{"compound": "AgPb2SbSe4", "space_group": "Cmmm", "method": "r²SCAN+rVV10", "ρ [g/cm³]": 7.55, "ΔE vs. competing phases [meV per atom]": 54, "cohesion energy [eV/atom]": 3.27, "DOS(EF) [per eV per atom]": 0.03}
{"compound": "Mn4Co7Si6", "space_group": "Im-3m", "method": "r2SCAN", "ρ [g/cm³]": 6.67, "ΔE vs. competing phases [meV per atom]": 123, "cohesion energy [eV/atom]": 4.70, "DOS(EF) [per eV per atom]": 0.65}
{"compound": "europium gallium telluride EuGa2Te4", "space_group": "Cccm", "method": "r2SCAN", "ρ [g/cm³]": 5.79, "ΔE vs. competing phases [meV per atom]": -12, "cohesion energy [eV/atom]": 3.28}
{"compound": "CsMg4Bi3 intermetallic", "space_group": "P4/mmm", "method": "PBE", "ρ [g/cm³]": 5.13, "cohesion energy [eV/atom]": 2.17}
{"compound": "Cu2GeO4", "space_group": "P4/nmm", "method": "r2SCAN", "ρ [g/cm³]": 5.06, "cohesion energy [eV/atom]": 4.42}
{"compound": "H4NaO8Si2Y", "space_group": "P2_1", "method": "r²SCAN+rVV10", "ρ [g/cm³]": 3.30, "ΔE vs. competing phases [meV per atom]": 1, "cohesion energy [eV/atom]": 5.36}
{"compound": "chromium oxide Cr2O5", "space_group": "C2/c", "method": "r²SCAN+U", "ρ [g/cm³]": 3.49, "ΔE vs. competing phases [meV per atom]": 61, "DOS(EF) [per eV per atom]": 0.05}
{"compound": "A15 Nb3Pt", "space_group": "Pm-3n", "method": "r2SCAN", "ρ [g/cm³]": 11.38, "cohesion energy [eV/atom]": 6.70, "DOS(EF) [per eV per atom]": 1.36, "observed": "density = 11.5 g/cm³"}
{"compound": "lanthanum copper zinc arsenide LaCuZnAs2", "space_group": "P3m1", "method": "r²SCAN+rVV10", "ρ [g/cm³]": 6.64, "ΔE vs. competing phases [meV per atom]": 7, "cohesion energy [eV/atom]": 4.08}
{"compound": "cobalt titanium fluoride CoTiF6", "space_group": "R-3", "method": "r²SCAN+U", "ρ [g/cm³]": 3.51, "ΔE vs. competing phases [meV per atom]": -47}
{"compound": "Mn5VO8", "space_group": "Cm", "method": "r²SCAN+U", "ρ [g/cm³]": 4.76, "DOS(EF) [per eV per atom]": 0.168}
{"compound": "BF5Pb", "space_group": "P-42_1m", "method": "r2SCAN", "ρ [g/cm³]": 5.19, "cohesion energy [eV/atom]": 4.72}
{"compound": "LaCoSn intermetallic", "space_group": "Pnma", "system": "spin-restricted", "method": "PBE", "ρ [g/cm³]": 7.90, "cohesion energy [eV/atom]": 4.59, "DOS(EF) [per eV per atom]": 0.54}
{"compound": "Tm3Au4", "space_group": "R-3", "method": "PBE", "ρ [g/cm³]": 14.08, "ΔE vs. competing phases [meV per atom]": 14, "DOS(EF) [per eV per atom]": 0.49}
{"compound": "AlO6PSn2", "space_group": "P-31c", "method": "r²SCAN+rVV10", "ρ [g/cm³]": 4.88, "ΔE vs. competing phases [meV per atom]": 134, "cohesion energy [eV/atom]": 5.32}
{"compound": "Cs5Cu4O9", "space_group": "Immm", "method": "r2SCAN", "ρ [g/cm³]": 4.32, "ΔE vs. competing phases [meV per atom]": 51, "cohesion energy [eV/atom]": 3.57}
{"compound": "potassium silver fluoride K2AgF6", "space_group": "I4/mmm", "method": "r2SCAN", "ρ [g/cm³]": 3.52, "cohesion energy [eV/atom]": 3.09}
{"compound": "Al3Li3O12Te2", "space_group": "R3", "method": "r2SCAN", "ρ [g/cm³]": 4.85, "ΔE vs. competing phases [meV per atom]": 62, "cohesion energy [eV/atom]": 4.91}
{"compound": "Ge5Sb2Te5", "space_group": "Cm", "method": "r²SCAN+D4", "ρ [g/cm³]": 6.03}
{"compound": "strontium iron ruthenium oxide Sr2FeRuO6", "space_group": "P4/mmm", "method": "r²SCAN+U", "ρ [g/cm³]": 5.85, "DOS(EF) [per eV per atom]": 0.057}
{"compound": "Fe2CrS4", "space_group": "Imma", "method": "r2SCAN", "ρ [g/cm³]": 3.97, "ΔE vs. competing phases [meV per atom]": 8, "cohesion energy [eV/atom]": 4.25, "DOS(EF) [per eV per atom]": 0.68}
{"compound": "Yb3LuMg3Al", "space_group": "R-3m", "method": "r2SCAN", "ρ [g/cm³]": 6.27, "ΔE vs. competing phases [meV per atom]": 31, "cohesion energy [eV/atom]": 2.55, "DOS(EF) [per eV per atom]": 0.82}
{"compound": "B2O6SrTi", "space_group": "P6_3/m", "method": "r2SCAN", "ρ [g/cm³]": 3.71, "ΔE vs. competing phases [meV per atom]": 13, "cohesion energy [eV/atom]": 6.63}
{"compound": "HHoO", "space_group": "F-43m", "method": "r2SCAN", "ρ [g/cm³]": 8.43, "ΔE vs. competing phases [meV per atom]": -31}
{"compound": "lead tantalum selenide PbTaSe2", "space_group": "P-6m2", "method": "r²SCAN+rVV10", "ρ [g/cm³]": 9.41, "ΔE vs. competing phases [meV per atom]": -29, "cohesion energy [eV/atom]": 4.98, "DOS(EF) [per eV per atom]": 0.43}
{"compound": "lithium cobalt manganese oxide Li2CoMnO4", "space_group": "P1", "method": "r²SCAN+U", "ρ [g/cm³]": 4.61}
{"compound": "Mg2Pt2Ga intermetallic", "space_group": "Immm", "method": "PBE", "ρ [g/cm³]": 9.50, "ΔE vs. competing phases [meV per atom]": -4, "cohesion energy [eV/atom]": 4.12, "DOS(EF) [per eV per atom]": 0.31}
{"compound": "Sc2Zr3Co13", "space_group": "P3m1", "method": "LDA", "ρ [g/cm³]": 8.51, "DOS(EF) [per eV per atom]": 1.40}
{"compound": "rubidium platinum sulfide RbPt2S3", "space_group": "R-3m", "method": "r2SCAN", "ρ [g/cm³]": 6.47, "ΔE vs. competing phases [meV per atom]": -66, "cohesion energy [eV/atom]": 4.30}
{"compound": "lithium magnesium nickel antimonide LiMgNi5Sb2", "space_group": "P3m1", "method": "r2SCAN", "ρ [g/cm³]": 7.90, "ΔE vs. competing phases [meV per atom]": 153, "cohesion energy [eV/atom]": 3.66, "DOS(EF) [per eV per atom]": 0.59}
{"compound": "chromium vanadium nitride Cr3VN4", "space_group": "P-6m2", "method": "PBE", "ρ [g/cm³]": 6.67, "ΔE vs. competing phases [meV per atom]": 1, "cohesion energy [eV/atom]": 5.53, "DOS(EF) [per eV per atom]": 0.62}
{"compound": "Ba3BrInS4", "space_group": "P-43m", "method": "r2SCAN", "ρ [g/cm³]": 3.87, "ΔE vs. competing phases [meV per atom]": 124, "cohesion energy [eV/atom]": 4.31}